According to r2SCAN ΔSCF, an O atom (of a hydroxyl; neighbours Zn at 2.14 Å (which has 4 O), In at 2.19 Å (5 O), In at 2.23 Å (6 O); H at 1.022 Å; 1.02 Å from the defect) at interstitial H (charge -1; as a hydroxyl; nearest metals Zn at 2.5 Å, In at 2.6 Å, In at 2.7 Å, Zn at 2.8 Å and In at 2.8 Å) in amorphous In-Zn mixed oxide with a molar In-to-Zn ratio of 1:1 (remark: a learned potential made the glass; it may ionize in a larger cell; metals trap two of the electrons, and in HSE06 such forms are almost never as stable as charge +1; includes a lasting rearrangement of the glass; without the cell's charged background, about 0.2 eV higher per unit of positive charge) has a ΔBE(O 1s) relative to the O mean in the defect-free film of 0.90 eV.